Computed values

At the LAK on r2SCAN geometries level, Zn₂SnO₄ (P₄₁₂₂) with Mo at 3.1×10²¹ cm⁻³ on 25% of Sn sites (periodic dopants in charge state q = 0, undoped lattice parameters from r2SCAN, w/o SOC) (remark: not checked against measurements; one dopant per cell can't show mixed charge states) shows a number of free carriers per dopant in the host's bands of 0.00.